Simulation summary

## Pd5Ag2Se (No. 107)
PET-OMat-S (machine-learned potential) results
ΔEf: -0.08 eV per atom

## MnRh2In (No. 123), (001) plane strained biaxially by +2%, remaining dimensions unchanged
optB86b-vdW results
density of states within about 0.2 eV of the Fermi energy: 0.741 states/eV per atom
average band velocity magnitude at EF: 2.300 10⁵ m/s
spin polarization near the Fermi level: 66.43 %
highest spin moment of any atom: 3.619 μ_B
strain energy: 13.28 meV/atom
avg. in-plane stress (+ = tension): 6.721 GPa

## Pb6Zn4Se4TeS5 (No. 6)
hybrid DFT (HSE06) results
computed minimum direct energy gap: 1.228 eV

## Mg3PbZn2S6 (No. 1), keeping the Mg3HgZn2S6 lattice
GW (G0W0@r2SCAN) results
computed minimum direct energy gap: 3.276 eV